Compound, Symmetry, Functional, Result
K2Cm2Ti3O10, "I4/mmm, No. 139", r²SCAN, "sizes of spin moments (with spin-orbit coupling, Cm) 6.39 μB"
Zr-Ti-Rh-Zn compound ZrTiRh4Zn2, "P4/mmm, No. 123", r²SCAN, states at the Fermi level per eV per atom of its element (Zr 4d) 0.19; states at the Fermi level per eV per atom of its element (Ti 3d) 0.28; states at the Fermi level per eV per atom of its element (Rh 4d) 0.12; states at the Fermi level per eV per atom of its element (Zn 3d) 0.003